Formula, Functional, Remark, Gibbs adsorption energy within the harmonic approximation at 200 °C and 10 Pa [eV], Gibbs adsorption energy within the harmonic approximation at 300 °C and 10 Pa [eV], Gibbs adsorption energy within the harmonic approximation at 400 °C and 10 Pa [eV]
AlF3 on W(110), optB88-vdW//rev-vdW-DF2, the same calculation in rev-vdW-DF2 missed its lab check on binding energies, -0.75, -0.50, -0.26
MoO2Br2 on Mo(110), RPBE//rev-vdW-DF2, the same calculation in rev-vdW-DF2 missed its lab check on binding energies, -1.87, -1.58, -1.29
CH3CCH on the Si-terminated C49-TiSi2(021) surface (a < c < b), rev-vdW-DF2, this method missed its lab check on binding energies, -0.87, -0.60, -0.32
Rh(CH2CHCH2)3 adsorbed on Rh(111), optB88-vdW//rev-vdW-DF2, the same calculation in rev-vdW-DF2 missed its lab check on binding energies, -0.02, 0.25, 0.52
SiF3CH3 adsorbed on Si-terminated NbSi2(10-12), r²SCAN+rVV10//rev-vdW-DF2, the same calculation in rev-vdW-DF2 missed its lab check on binding energies, 0.80, 1.02, 1.23
CH3Cl adsorbed on Si-terminated tetragonal MoSi2(112), optB88-vdW//rev-vdW-DF2, the same calculation in rev-vdW-DF2 missed its lab check on binding energies, 0.62, 0.82, 1.02
AlH2F on Al/Ir-terminated IrAl(110), RPBE//rev-vdW-DF2, the same calculation in rev-vdW-DF2 missed its lab check on binding energies; a bond is so stretched that an adsorbate may be little more than its pieces, -1.84, -1.59, -1.35
CH3NCH2 on Al-terminated Al3Ti(110), r²SCAN+rVV10//rev-vdW-DF2, the same calculation in rev-vdW-DF2 missed its lab check on binding energies, -0.05, 0.23, 0.51